Computed values

formula; symmetry; case; functional; remark; result
iridium silicide Ir₃Si; #140; -; DFT (LDA); -; DOS near EF (about ±0.4 eV) 0.610 states/eV per atom
CoNiCuAl₂ intermetallic; #156; neutral Cu-site vacancy, 30-atom cell, chemical potentials of the pure elements; DFT (PBEsol); -; energy of formation 1.87 eV
Ba₂AgZn₃In₄ intermetallic; #21; Al on the In site (site 2 of 3), on 1 of 12 sublattice sites; DFT (r2SCAN); -; substitutional energy 0.43 eV
Ir₄As₄Te₃Se; #146; -; vdW-DF-cx; doubtful: it includes the strain energy of another functional's geometry; mixing enthalpy with respect to P213 IrAsTe and P213 IrAsSe 20.16 meV atom⁻¹